DFT results

| Compound | System | Method | Remark | ε(+2/+1) − E$_v$ [eV] | ε(+1/0) − E$_v$ [eV] |
|---|---|---|---|---|---|
| 4H-silicon carbide | Zr$_\text{C}$, site 2a, first coordination shell 4 × Si, average site–Si distance 1.89 Å | G0W0 from r²SCAN + r²SCAN relaxation energies | less sure for a partly filled d or f shell; the host's gap may be too narrow; not converged with the cell's size; not checked against measurements | 1.78 | 2.59 |